DFT results

Formula & Symmetry & System & Theory & E_vac − E_F [eV] \\
\hline
ThRhSi3 & I4mm & (101) surface, ending in Th over Si & DFT-r2SCAN & 2.43 \\
In₂SnBi₂(3 1 1̄) slab & C2/m & In₂SnBi₂-terminated, with In₂SnBi₂ beneath & r2SCAN+rVV10 & 4.02 \\
BaMg2InGa & I4mm & (001) surface, ending in Ba over Ga & DFT-r2SCAN & 2.01 \\
LaNi₄Rh(0 1 0) slab & Cmmm & Ni-terminated, with 2 Ni beneath & DFT-r2SCAN & 4.91 \\
MnPtAl(101̄1) slab & P6₃/mmc & Mn-terminated, with Al beneath & DFT-r2SCAN & 4.05 \\
LaMg₄Rh(1 0 1) slab & Pmma & terminated by half a layer of Mg, with La beneath & DFT-r2SCAN & 3.12 \\
rocksaline MgMoN₂(101̄1) slab & - & Mg-terminated, with Mo beneath & DFT-r2SCAN & 3.66 \\
Ca₁₀Si₆F(1 0 1) slab & I4̄2m & Si-terminated, with Ca and Ca beneath & DFT-r2SCAN & 3.17 \\
Cu₂CdSnTeSe₃(2 0 1̄) slab & Cm & Cu₂TeSe-terminated, with Sn beneath & r2SCAN+rVV10 & 5.45 \\
AgZnAl2 & R-3m & (10-11) surface, ending in Zn over Al & DFT-r2SCAN & 4.18 \\
Ba₈As₅Se(1 0 1) slab & I4̄ & terminated by half a layer of As, with Ba and Se beneath & r2SCAN+rVV10 & 3.11 \\
TiCrAs(112̄1) slab & P6̄2m & terminated by 2 As, with 2 Ti beneath & DFT-r2SCAN & 4.29 \\